crystal; symmetry; system; method; density of states within about 0.2 eV of the Fermi level [states/eV per atom]; energy relative to the unstrained cell [meV/atom]; mean in-plane stress, positive in tension [GPa]
ordered YP0.8Sb0.2; No. 166; -3% biaxial strain in the (10-10) plane; r2SCAN meta-GGA; 0.142; 24.78; -5.513